Task: estimate the HSE06 at r2SCAN's lattice result for a pair made of a missing Zr atom and a H interstitial in ZrSiO<sub>4</sub> in I4<sub>1</sub>/amd, tetragonal (charge -1, C1 symmetry).
Answer: H–O bond length at the defect 0.974 Å, d(H···O) from the defect H to the closest acceptor it faces 2.081 Å and oxygen–oxygen bond distance in the defect centre 1.447 Å

Task: estimate the HSE06 at r2SCAN's lattice result for a pair made of an Al-on-La substitution and a H interstitial in A-La<sub>2</sub>O<sub>3</sub> (charge +1, C1 but nearly Cs symmetry).
Answer: H–O bond length at the defect 0.969 Å, d(H···O) from the defect H to the closest acceptor it faces 2.201 Å and mean Al–O distance (defect Al to 4 O neighbours) 1.793 Å